| formula | space group | case | method | remark | result | expt. |
|---|---|---|---|---|---|---|
| corundum-type In2O3 | R-3c | +0.75% shear strain between [0001] and [1-100] | r2SCAN0 | - | theoretical VBM–CBM gap 3.9 eV | unstrained In2O3 (corundum (α), R-3c): optical gap = 3.7 eV |
| NbMoInC | P-3m1 | - | hybrid DFT (HSE06) | doubtful: it includes the strain energy of another functional's geometry | formation enthalpy -0.3 eV atom⁻¹ | - |
| Y₃FeMg₅ | P-62m | with the lattice vectors of Y₃FeIn₅ | HISS | - | net spin moment 0.3 μB/atom | - |
| ScCuO₃ | R-3c | - | r2SCAN+SOC | - | theoretical VBM–CBM gap 0.0 eV | - |
| Y₃Zn₂In₃ | P-62m | - | hybrid DFT (HSE06) | doubtful: it relaxed to a cell whose proportions differ from the given one's by over 8%; without LO-TO splitting | maximum zone-center phonon frequency (no LO-TO splitting) 175 cm⁻¹ | - |
| CoNi₃Au₃In₃ | P3m1 | - | SevenNet-l3i5 (machine-learned potential) | - | V/N 17 Å³ per atom | - |
| CrMnF₆ | R-3 | - | DFT (PBEsol) | - | formation enthalpy -2.5 eV atom⁻¹ | - |
| La2SnBr2 | R-3m | - | optB88-vdW | - | V/N 36 Å³ per atom | - |